{"formula": "orthorhombic BaCdS₂ (barium cadmium sulfide)", "sg": "Pnma", "case": "(001) facet, outermost layer S, subsurface Cd", "xc": "r2SCAN+rVV10", "E_surf [J m-2]": 0.71}
{"formula": "monoclinic Nb₂PdSe₆ (niobium palladium selenide)", "sg": "C2/m", "case": "(101̄) facet, outermost layer Se, subsurface Se and Nb", "xc": "r2SCAN+rVV10", "E_surf [J m-2]": 0.36}
{"formula": "orthorhombic Eu₂Ge (europium germanide)", "sg": "Pnma", "case": "(001) facet, outermost layer Eu, subsurface Ge", "xc": "DFT-r2SCAN", "E_surf [J m-2]": 0.69}
{"formula": "tetragonal SrLaCrO₄ (strontium lanthanum chromium oxide)", "sg": "I4mm", "case": "(110) facet, outermost layer a half-occupied layer of O, subsurface SrLaCrO₂", "xc": "r2SCAN+U", "E_surf [J m-2]": 1.33}
{"formula": "rhombohedral scandium sesquioxide (011̄2) surface", "sg": "R3̄c", "case": "outermost layer O, subsurface Sc", "xc": "DFT-r2SCAN", "E_surf [J m-2]": 1.35}
{"formula": "monoclinic manganese tungsten oxide (110) surface", "sg": "P2/c", "case": "outermost layer O, subsurface O", "xc": "r2SCAN+U", "E_surf [J m-2]": 0.88}
{"formula": "Rb4Zr6CCl18", "sg": "C2/m", "case": "(110) surface, ending in Rb over Cl and Cl", "xc": "r2SCAN+rVV10", "E_surf [J m-2]": 0.25}
{"formula": "orthorhombic C₁₄H₁₆CuN₆S₂ (010) surface", "sg": "Cmc2₁", "case": "outermost layer N, subsurface 2 H", "xc": "r2SCAN+rVV10", "E_surf [J m-2]": 0.14}
{"formula": "YZnAsO", "sg": "P4/nmm", "case": "(101) surface, ending in Y over ZnO", "xc": "DFT-r2SCAN", "E_surf [J m-2]": 0.93}
{"formula": "YbPdBi", "sg": "F-43m", "case": "(100) surface, ending in half a plane of Pd over YbBi", "xc": "r2SCAN+rVV10", "E_surf [J m-2]": 1.13}
{"formula": "monoclinic Ba₂Cu₂HfSe₅ (barium copper hafnium selenide)", "sg": "C2/m", "case": "(010) facet, outermost layer Ba₂Cu₂HfSe₅, subsurface Ba₂Cu₂HfSe₅", "xc": "r2SCAN+rVV10", "E_surf [J m-2]": 0.65}
{"formula": "ThNi2Si2", "sg": "I4/mmm", "case": "(101) surface, ending in half a plane of Th over Ni", "xc": "DFT-r2SCAN", "E_surf [J m-2]": 1.94}
{"formula": "monoclinic NdSBr (010) surface", "sg": "P2₁/c", "case": "outermost layer S, subsurface Br", "xc": "r2SCAN+rVV10", "E_surf [J m-2]": 0.90}
{"formula": "CrB-type zirconium monosilicide (001) surface", "case": "outermost layer ZrSi, subsurface ZrSi", "xc": "DFT-r2SCAN", "E_surf [J m-2]": 1.86}
{"formula": "trigonal Al₂WO₆ (aluminum tungsten oxide)", "sg": "P3̄1m", "case": "(101̄0) facet, outermost layer AlO₂, subsurface WO₂", "xc": "DFT-r2SCAN", "E_surf [J m-2]": 1.78}
{"formula": "orthorhombic Ba₄AgAuO₆ (barium silver gold oxide)", "sg": "Cmcm", "case": "(110) facet, outermost layer Ag, subsurface O and 2 Ba", "xc": "DFT-r2SCAN", "E_surf [J m-2]": 0.77}
{"formula": "GdTi2O5", "sg": "Pbam", "case": "(101) surface, ending in Ti over GdO2, pattern: 2 of 2 that end so", "xc": "r2SCAN+U", "E_surf [J m-2]": 1.18}
{"formula": "BaMgNiF6", "sg": "P-31c", "case": "(10-10) surface, ending in half a plane of Ba2F4 over MgNi", "xc": "r2SCAN+U", "E_surf [J m-2]": 0.71}
{"formula": "orthorhombic Y₃Zn₄Si₄ (yttrium zinc silicide)", "sg": "Immm", "case": "(114) facet, outermost layer Si, subsurface Si and Zn", "xc": "DFT-r2SCAN", "E_surf [J m-2]": 1.12}
{"formula": "monoclinic ZrBaSi₂O₇ (100) surface", "sg": "P2₁/c", "case": "outermost layer O, subsurface O and Si", "xc": "DFT-r2SCAN", "E_surf [J m-2]": 0.91}
{"formula": "tetragonal Sr-Mg-Ga compound SrMgGa₃ (112) surface", "sg": "I4̄m2", "case": "outermost layer Ga, subsurface SrMgGa", "xc": "DFT-r2SCAN", "E_surf [J m-2]": 0.83}
{"formula": "Mg2HgZn2Se5", "sg": "I-4m2", "case": "(1110) surface, ending in Mg2HgZn2Se5 over Mg2HgZn2Se5", "xc": "r2SCAN+rVV10", "E_surf [J m-2]": 0.52}
{"formula": "PbSb2O6-type manganese(II) antimonate (101̄2) surface", "case": "outermost layer O, subsurface Sb", "xc": "r2SCAN+U", "E_surf [J m-2]": 1.06}
{"formula": "rhombohedral ZnCrF₆ (zinc chromium fluoride)", "sg": "R3̄", "case": "(0001) facet, outermost layer a half-occupied layer of Zn, subsurface 3 F", "xc": "r2SCAN+U", "E_surf [J m-2]": 0.36}